Crystal  System  Theory  Remark  Quadrupole coupling C_Q of ¹⁷O [MHz]  Field-gradient asymmetry η
non-crystalline InGaZnO₄ formed by cooling at 3 kelvin per picosecond  O atom (bonded to 2 In, 1 Ga and 1 Zn; 3.68 Å from the defect) at an O vacancy (charge 0; the missing O was bonded to 1 In, 1 Ga and 2 Zn; nearest metals Ga at 1.6 Å, Zn at 1.9 Å, Zn at 2.5 Å, In at 2.5 Å and Ga at 3.5 Å)  DFT-r2SCAN  such values missed their lab check; a learned potential made the glass  -3.14  0.84